DFT results

Calculations on one H2S molecule on free-standing nanoporous graphene (one C6 ring removed, 6 pore-edge C atoms replaced by N) (at the top of the permeation barrier) with r²SCAN+rVV10 (remark: the molecule can also react with the sheet) yield a center-of-mass distance from the midplane of the sheet of 0.28 angstrom, a lateral distance of the center of mass from the defect center of 0.12 angstrom, an acute angle between the line from the molecule's S to the mean of its H and the sheet's normal of 21 degrees, a Bader charge of the molecule of 0.52 e, a nearest H–N distance (H in the molecule, N in the sheet) of 1.88 angstrom and a nearest S–N distance (S in the molecule, N in the sheet) of 2.73 angstrom.

With r²SCAN+rVV10, we obtain for one molecule of Cl2 on a suspended monolayer h-BN membrane lacking one nitrogen atom and the three atoms bonded to it (all 6 pore-rim atoms replaced by oxygen) (in its well within the opening) a center-of-mass distance from the midplane of the sheet of 0.01 angstrom, a lateral distance of the center of mass from the defect center of 0.02 angstrom, an acute angle between the molecule's axis and the sheet's normal of 10 degrees, a Bader charge of the molecule of 0.01 e, a nearest Cl–O distance (Cl in the molecule, O in the sheet) of 2.77 angstrom and a Cl-Cl bond length in the molecule of 1.986 Å.